Computed values

Calculations on cubic Ba2CaO6Te in Fm-3m with PET-OMat-S (machine-learned potential) yield a polycrystalline longitudinal sound velocity of 5.683 km/s, a polycrystalline transverse sound velocity of 3.288 km/s and a Debye temperature from elastic constants of 436.9 K.